Calculated properties

Q: What does DFT (r2SCAN) give for Nb6Si2CN3 (Amm2) (remark: doubtful: the cell and its end members may not have kept one structure)?
A: The ΔE_mix vs. Amm2 Nb2CN and Amm2 Nb2SiN is 164.9 meV atom⁻¹.